Simulation summary

[DFT-r2SCAN] ScBiS (P4/nmm, tetragonal) (remark: doubtful): lowest optical phonon frequency at Γ (imaginary shown as negative) = -109.7 cm-1
[DFT-HSE06] Hf₅Pd (P4/mmm, tetragonal): lowest optical phonon frequency at Γ (imaginary shown as negative) = 53.52 cm-1
[DFT-PBEsol] Ba3Ti2S7 (I4/mmm): lowest optical phonon frequency at Γ (imaginary shown as negative) = 16.54 cm-1
[PET-OMat-S (machine-learned potential)] Nb₁₀CoRh (C2/m, monoclinic), (100)-plane biaxial strain: -3%: lowest optical phonon frequency at Γ (imaginary shown as negative) = 67.10 cm-1
[N12] AlB₂P₂As (Imm2, orthorhombic): lowest optical phonon frequency at Γ (imaginary shown as negative) = 113.0 cm-1
[DFT-r2SCAN] Mg₄ZnSe₂Te₃ (R3m, rhombohedral): lowest optical phonon frequency at Γ (imaginary shown as negative) = 27.49 cm-1
[r2SCAN+D3(BJ)] Mg2HgZnTe4 (Pmm2): lowest optical phonon frequency at Γ (imaginary shown as negative) = 24.82 cm-1, average ε∞ = 7.033, directionally averaged long-wavelength refractive index = 2.652
[DFT-r2SCAN] InGaAl₂Sb₄ (I4̄, tetragonal): lowest optical phonon frequency at Γ (imaginary shown as negative) = 56.68 cm-1
[DFT-r2SCAN] orthorhombic barium disilicide, +1.5% axial strain in the [001] direction: lowest optical phonon frequency at Γ (imaginary shown as negative) = 53.76 cm-1
[DFT-r2SCAN] 27R-silicon carbide, +3% axial strain in the [11̄00] direction: lowest optical phonon frequency at Γ (imaginary shown as negative) = 101.6 cm-1
[DFT-HSE06] Lu2RuNi3 (R-3m), -3.6% biaxial strain in the (10-10) plane, other dimensions held: lowest optical phonon frequency at Γ (imaginary shown as negative) = 104.3 cm-1
[DFT-r2SCAN] Ni₂In₃ (P3̄m1, trigonal): lowest optical phonon frequency at Γ (imaginary shown as negative) = 112.0 cm-1